| Crystal | Space group | System | Method | Remark | Result |
|---|---|---|---|---|---|
| La3Al | Pm-3m | on the lattice of La3Zn | PBEsol | doubtful | density of electronic states g(E) within roughly 0.2 eV on either side of the Fermi level 1.203 states/eV per atom; average v_F 3.200 10⁵ m/s |
| Fe2CoMn | P4/mmm | on the lattice of Fe2CoPd | WC | - | density of electronic states g(E) within roughly 0.2 eV on either side of the Fermi level 1.190 states/eV per atom; average v_F 2.430 10⁵ m/s; spin polarization near the Fermi level 26.03 %; highest spin moment of any atom 2.571 μ_B |
| Re2SSe2Te | P3m1 | - | PBEsol | - | density of electronic states g(E) within roughly 0.2 eV on either side of the Fermi level 0.748 states/eV per atom; spin polarization near the Fermi level 18.66 %; highest spin moment of any atom 0.283 μ_B |
| PtCoO2 | R-3m | - | LAK | doubtful | density of electronic states g(E) within roughly 0.2 eV on either side of the Fermi level 0.114 states/eV per atom |
| tetragonal KLuIrO4 | I4mm, no. 107 | - | PBEsol | - | density of electronic states g(E) within roughly 0.2 eV on either side of the Fermi level 0.626 states/eV per atom |
| monoclinic W2MoGe3Si3 | Cm, no. 8 | ε_biax = -1.5% in the (001) plane | PBE | - | density of electronic states g(E) within roughly 0.2 eV on either side of the Fermi level 0.153 states/eV per atom; E(ε) − E(0) 9.845 meV/atom; average in-plane stress (tensile positive) -7.263 GPa |
| monoclinic Zr2WTiSi4 | Pm, no. 6 | [100] axis strained by -2.4%, remaining dimensions unchanged | RPBE | - | density of electronic states g(E) within roughly 0.2 eV on either side of the Fermi level 0.541 states/eV per atom |
| θ-Ni2Si | P6_3/mmc, no. 194 | P = 6 GPa | r2SCAN+rVV10 | - | density of electronic states g(E) within roughly 0.2 eV on either side of the Fermi level 0.531 states/eV per atom |
| rhombohedral Hg2AsI | R3m, no. 160 | - | LDA | - | density of electronic states g(E) within roughly 0.2 eV on either side of the Fermi level 0.098 states/eV per atom |
| monoclinic Ta2S5 | P2/m, no. 10 | P = 3 GPa | PBEsol | - | density of electronic states g(E) within roughly 0.2 eV on either side of the Fermi level 0.530 states/eV per atom; enthalpy with the Cmmm phase taken as zero 0.180 meV/atom |
| CaF2-type CoSi2 | - | P = 4.5 GPa | PBEsol | - | density of electronic states g(E) within roughly 0.2 eV on either side of the Fermi level 0.330 states/eV per atom; average v_F 7.679 10⁵ m/s |
| tetragonal WO2F | P4/mmm, no. 123 | - | r2SCAN | - | density of electronic states g(E) within roughly 0.2 eV on either side of the Fermi level 0.315 states/eV per atom; average v_F 6.406 10⁵ m/s |
| Ti2IrPdSi4 | Pm | - | LAK | - | density of electronic states g(E) within roughly 0.2 eV on either side of the Fermi level 0.465 states/eV per atom |
| Ni3Sn2Sb2 | C2/m | +2% biaxial strain in the (100) plane | revTPSS | - | density of electronic states g(E) within roughly 0.2 eV on either side of the Fermi level 0.432 states/eV per atom |
| B2 AlRu | - | - | r2SCAN | - | density of electronic states g(E) within roughly 0.2 eV on either side of the Fermi level 0.760 states/eV per atom; average v_F 5.792 10⁵ m/s |
| rhombohedral InGa | R-3m, no. 166 | - | revPBE | doubtful | density of electronic states g(E) within roughly 0.2 eV on either side of the Fermi level 0.394 states/eV per atom |
| NiMo3 | P2/m | on the lattice of WMo3 | PBEsol | - | density of electronic states g(E) within roughly 0.2 eV on either side of the Fermi level 1.087 states/eV per atom; average v_F 2.963 10⁵ m/s |
| L12 SnNi3 | - | - | PBE | doubtful | density of electronic states g(E) within roughly 0.2 eV on either side of the Fermi level 0.511 states/eV per atom |
| monoclinic Sn6PbSi3 | Cm, no. 8 | using the Sn6GeSi3 cell parameters | PBEsol | - | density of electronic states g(E) within roughly 0.2 eV on either side of the Fermi level 0.033 states/eV per atom |
| tetragonal LiPt4PBi2 | P4/mmm, no. 123 | - | PBE | - | density of electronic states g(E) within roughly 0.2 eV on either side of the Fermi level 0.541 states/eV per atom |
| hexagonal CsLi2CuS2 | P-6m2, no. 187 | - | PBE | - | density of electronic states g(E) within roughly 0.2 eV on either side of the Fermi level 0.174 states/eV per atom |
| TaMoSe3Te | P3m1 | -1% uniaxial strain along [1-100] | rev-vdW-DF2 | - | density of electronic states g(E) within roughly 0.2 eV on either side of the Fermi level 0.618 states/eV per atom; E(ε) − E(0) 0.978 meV/atom; uniaxial normal stress (compression negative) -1.159 GPa |
| tetragonal HgZnSb | P4/nmm, no. 129 | using the NaZnSb cell parameters | r2SCAN | - | density of electronic states g(E) within roughly 0.2 eV on either side of the Fermi level 0.390 states/eV per atom |
| hexagonal ZrAs | P6_3/mmc, no. 194 | starting model isostructural with NiAs | PBE | - | density of electronic states g(E) within roughly 0.2 eV on either side of the Fermi level 0.605 states/eV per atom; average v_F 4.164 10⁵ m/s; relative energy E_rel (reference: P63/mmc structure) 68.52 meV/atom |
| cubic AgCuCoSn | F-43m, no. 216 | - | PBEsol | - | density of electronic states g(E) within roughly 0.2 eV on either side of the Fermi level 0.688 states/eV per atom; average v_F 4.584 10⁵ m/s; spin polarization near the Fermi level -30.72 %; highest spin moment of any atom 0.606 μ_B |
| monoclinic SiAl6 | C2/m, no. 12 | - | revPBE+D3(BJ) | doubtful: the k-mesh, or the interpolation on it, may be too coarse | density of electronic states g(E) within roughly 0.2 eV on either side of the Fermi level 0.386 states/eV per atom |
| tetragonal Ni3Zn2Al | P4/mmm, no. 123 | - | WC | - | density of electronic states g(E) within roughly 0.2 eV on either side of the Fermi level 0.486 states/eV per atom |
| WC | R3m | -1.2% biaxial strain in the (0001) plane | r2SCAN | - | density of electronic states g(E) within roughly 0.2 eV on either side of the Fermi level 0.375 states/eV per atom; average v_F 4.767 10⁵ m/s |
| cubic TiSi | Fm-3m, no. 225 | - | r2SCAN | - | density of electronic states g(E) within roughly 0.2 eV on either side of the Fermi level 0.245 states/eV per atom; average v_F 3.701 10⁵ m/s; relative energy E_rel (reference: Pnma structure) 332.7 meV/atom |
| Ti3MoSi3Ge | Pm | - | PBEsol | - | density of electronic states g(E) within roughly 0.2 eV on either side of the Fermi level 0.582 states/eV per atom |
| orthorhombic Mn2Fe2PtNi3 | Amm2, no. 38 | uniaxial strain ε = -0.5% along [100] | WC | - | density of electronic states g(E) within roughly 0.2 eV on either side of the Fermi level 0.925 states/eV per atom; spin polarization near the Fermi level -24.60 %; highest spin moment of any atom 3.056 μ_B |
| WMo5 | P4/mmm | -2.4% uniaxial strain along [001], other dimensions held | PBEsol | - | density of electronic states g(E) within roughly 0.2 eV on either side of the Fermi level 0.565 states/eV per atom; E(ε) − E(0) 15.13 meV/atom; uniaxial normal stress (compression negative) -13.22 GPa |